a regular Si-Si bond near the interface of SiO2 on Si0.75Ge0.25(001) strained to Si (1.6 Å into the Si0.75Ge0.25 from interface 1, total charge 0, reaction: among the atoms of Si-Si + H2O, a step that breaks Si-Si and O-H and forms Si-O, Si-H and Si-O) was studied in r²SCAN+rVV10 (remark: one path at one site in one model; not checked against measurements), where its IS energy referenced to the separated reactants, neutral site and gas-phase H<sub>2</sub>O equals -0.48 eV and its final-state energy relative to the isolated neutral site and gas-phase H<sub>2</sub>O equals -0.22 eV. a near-interface O vacancy in interface model 2 of SiO<sub>2</sub> on Si(001) (0.3 Å into the amorphous SiO2 from interface 1, total charge 0, reaction: Si-Si + H2O → Si-OH + H-Si) was studied in RPBE (remark: one path at one site in one model; the bonds that change differ from those named; not checked against measurements), where its IS energy referenced to the separated reactants, neutral site and gas-phase H<sub>2</sub>O equals 0.16 eV, its TS energy referenced to the separated reactants, neutral site and gas-phase H<sub>2</sub>O equals 0.43 eV and its final-state energy relative to the isolated neutral site and gas-phase H<sub>2</sub>O equals -1.19 eV.